Calculated properties

* amorphous InGaZnO4 (cooled at 270 K/ps), O atom (bonded to 1 In and 2 Ga; 2.92 Å from the defect) at an O vacancy holding two H (charge 0; as two H on metals; the missing O was bonded to 2 In and 2 Zn; nearest metals Zn at 1.8 Å, Zn at 2.0 Å, In at 2.2 Å, Ga at 3.4 Å and Ga at 3.5 Å): r²SCAN (remark: not checked against measurements; a learned potential made the glass; includes a lasting rearrangement of the glass; with the core hole its sign may differ) initial-state O 1s binding-energy shift (relative to its element's mean in the defect-free film) 0.52 eV, initial-state O 1s binding-energy shift (relative to the same atom without the defect) -0.41 eV